First-principles data

* bare TiN(100), MoCl5 adsorbed on a full inhibitor layer of pentanenitrile (bound by BuCN → C5H8N* + ½ H2; 2.8 per nm²), less one molecule per cell,, 1.78 nm² cell: r2SCAN+rVV10 (remark: not checked against measurements; its electronic state is in doubt) adsorption energy of the intact molecule, negative when bound -5.62 eV
* (101)-oriented α-cristobalite SiO<sub>2</sub> with single ≡Si–OH groups at a surface concentration of 4.9 nm⁻², reaction Ru(PhEt)(Et-chd) → Ru(PhEt)* + Et-chd (with further changes of bonds; Ru(PhEt)(Et-chd) = (1-ethyl-1,4-cyclohexadiene)(ethylbenzene)ruthenium), supercell area of 1.63 nm²: r2SCAN+rVV10 (remark: not checked against measurements; other bonds change too) reaction energy from the separated reactants to the adsorbed products 0.36 eV, reaction energy from the separated reactants to the separated products 0.69 eV, desorption energy of the gaseous by-product 0.32 eV
* bare NiAl(110) surface, reaction BuSH → SBu* + H* (by S-H scission; BuSH = butanethiol), supercell area of 0.92 nm²: r2SCAN+rVV10 (remark: not checked against measurements) annealed-surface reaction energy, separated reactants to adsorbed products -2.02 eV
* Ge(100)-(2×1):H with one H per dimer atom, reaction Ge-H* + MoF6 → Ge-MoF5* + HF, supercell area of 1.28 nm²: HSE06-D3(BJ)//r2SCAN+rVV10 (remark: not checked against measurements; the path was followed in a higher electronic state) reaction energy from the separated reactants to the adsorbed products -0.67 eV, desorption energy of the gaseous by-product 0.49 eV